Computed values

When O on N's site in Si2N2O (space group Cmc21) (net spin 0 μB at charge +1 and 1 μB at charge 0) is calculated with DFT (r2SCAN) (remark: one charge is never the lowest (negative U); such energies were too low in their lab check), the E_opt (vertical), electron photoionization to the conduction band from charge 0 is 4.62 eV and the E_em for hole capture at q = 0 (vertical, if radiative) is 1.01 eV.

We ran r2SCAN with HSE06 band edges on Cr replacing Al (Cr_Al) in InAlP2 (space group #115) (remark: this method missed its lab check) and found that its highest thermodynamically stable charge state is 1 e.

We ran r2SCAN+rVV10 on the reaction O-Ga(NMe2)2* + NH3 → O-Ga(NH2)(NMe2)* + HNMe2 (co-reactant's ligand exchange; following O-H* + Ga(NMe2)3 → O-Ga(NMe2)2* + HNMe2; the grafted Ga is bonded to one O and one OH of the surface) on α-cristobalite SiO2(101) at a hydroxyl coverage of 4.9 nm⁻² (one OH per silanol Si) (calculated in a cell of 1.63 square nanometers) (remark: the saddle covers only a later part of the step) and found that its computed E_gap (thin slab, incl. surface states, TS) is 3.92 eV.

When the reaction O-H* + InEt3 → O-InEt2* + C2H6 (first ligand exchange) on hydroxylated α-Al2O3(0001) slab carrying 15.3 bridging OH groups per square nanometre (calculated in a cell of 1.37 square nanometers) is calculated with HSE06-D3(BJ)//r2SCAN+rVV10 (remark: r2SCAN+rVV10 missed its lab check on barriers), the activation energy from the adsorbed state is 1.14 eV, the transition-state energy relative to the separated reactants is -0.38 eV, the reverse activation barrier E_a,r with respect to the adsorbed products is 1.82 eV and the overall kinetic barrier (largest E_later − E_earlier over all pairs of states, counting desorption) is 1.14 eV.

When a surface Ir atom (bonded to 9 Ir, and to O and C of the adsorbate; 1.2 Å below the adsorbate-free surface's top heavy atom) beside intact adsorbed Co(CO)3(NO) on Ir(111)-(2×2) with 0.25 ML of O in fcc sites (at a coverage of 0.98/nm²) is calculated with r2SCAN on r2SCAN+rVV10 geometries (remark: partly dissociated, with a bond stretched by over 18%; at best metastable, as a reacted form is lower), the ground-state q_Bader(Ir) is 0.14 e and the Bader charge on core-ionised Ir, counting the hole's positive charge is -0.02 e.

When CH3CH* → CH3C* + H* on the Si/Ti-terminated C54-TiSi2(131) surface (lattice parameters a < b < c) is calculated with harmonic transition-state theory on rev-vdW-DF2 (remark: this method missed its lab check on barriers), the lg(k_fwd/s⁻¹) at 200 °C is 5.8, the lg(k_fwd/s⁻¹) at 300 °C is 7.1, the lg(k_fwd/s⁻¹) at 400 °C is 8.0 and the log₁₀(k_−1/s⁻¹), reverse step, per site with θ = 1 for each reacting adsorbate, T = 300 °C is 8.8.

We ran HSE06//r2SCAN+rVV10 on a single Zn adatom on bare Ge(100), with buckled dimers (p(2×2)) (remark: the same calculation in r2SCAN+rVV10 missed its lab check on barriers) and found that its E_d (hopping, easiest direction) is 0.466 eV and its ΔE_hop, second easiest direction is 0.629 eV.

When Rh replacing In (Rh_In) in indium phosphide (total magnetization (μB): 2 for q = 0, 3 for q = -1) is calculated with r2SCAN + one-dimensional multiphonon theory with HSE06 coupling (remark: the spin is unsure; from an extrapolated curve; other routes probably dominate; such values missed their lab check badly, and real capture can be far faster), the σ_p(T = 300 K) for direct multiphonon capture of a hole at a defect of charge -1 is 5.9e-20 cm².